| crystal | functional | remark | migration barrier of the pair of substitutional Li and a vacancy on Rh sites [eV] | migration barrier of the Li interstitial or interstitialcy [eV] |
|---|---|---|---|---|
| lattice diffusion of Li in fcc Rh | DFT-PBEsol | the same calculation in r2SCAN missed its lab check | 1.75 | 1.69 |